Calculated properties

Formula	Case	Functional	Remark	E_B(Ga 2p3/2) − E_B(substrate Ga 2p3/2) [eV]
bare, unpassivated amorphous InGaZnO4	surface Ga atom (bonded to 4 O, and to N of the adsorbate; 1.9 Å below the adsorbate-free surface's top heavy atom) beside intact adsorbed SiH(NMe2)3, adsorbate coverage of 0.86 per nm²	HSE06 ΔSCF on r2SCAN+rVV10 geometries	its lab check passed, but had no case like this; one small patch, and a learned potential made the glass; at best metastable, as a reacted form is lower; a bond of the surface opens	-0.08